bare, unpassivated (110) GaAs, surface As atom (bonded to 3 Ga, and to Ga of the adsorbate; 0.2 Å below the adsorbate-free surface's top heavy atom; one of 2 alike) beside reacted GaEt3 (split into C4H10Ga (on As) and C2H5 (on Ga)), areal coverage of 0.74 per square nanometer
functional: r2SCAN on r2SCAN+rVV10 geometries
remark: other products may be lower
Bader charge of As (ground state): -0.77 e
Bader charge of As (with the core hole, counting its charge): -0.79 e
range of the initial-state As 3d5/2 shifts over the like atoms (highest less lowest): 0.09 eV